Calculations on InGaB<sub>3</sub>P<sub>5</sub> (Cm, No. 8) (on the lattice of InGaB3As5) with r2SCAN (remark: doubtful: the result may have an error that comes from the set-up or the analysis) yield an average distance from the P site to its first coordination shell of 2.207 Å.
Calculations on magnesium silicon diphosphide (Cm, No. 8) with r2SCAN yield an average distance from the P site to its first coordination shell of 2.277 Å.
Calculations on SnSi<sub>5</sub>P<sub>8</sub> (Pm, No. 6) with r2SCAN (remark: doubtful: the result may have an error that comes from the set-up or the analysis) yield an average distance from the P site to its first coordination shell of 2.272 Å.
Calculations on SbPTeSe<sub>2</sub> (Cm, No. 8) with r2SCAN+D3(BJ) yield an average distance from the P site to its first coordination shell of 2.361 Å.